[DFT-HSE06] SrSnS2 (P21/m): computed smallest direct gap = 0.927 eV